| Crystal | Symmetry | Case | Theory | Result |
|---|---|---|---|---|
| CoPd3Ni2 | C2/m | -3% uniaxial strain along [001] | LDA | lattice constant a 13.55 Å; lattice constant b 2.669 Å; lattice constant c 4.280 Å; density 11.19 g/cm³; mean distance to the nearest neighbour 2.519 Å; shortest distance from Pd to its first shell of neighbours 2.518 Å |
| copper indium selenide | R3m, No. 160 | -2% uniaxial strain parallel to [11-20] | PBEsol | mean transverse strain 0.693 % |